## rhombohedral As2Te3, Ca-on-Te substitution (6-fold site), 1 out of 21
GW (G0W0 from r2SCAN) results
calculated largest Eg near the Fermi energy: 0.715 eV
calculated E_LUMO − E_HOMO: 0.715 eV
measured: undoped As2Te3 (C2/m): band gap = 1.0 eV (298 K)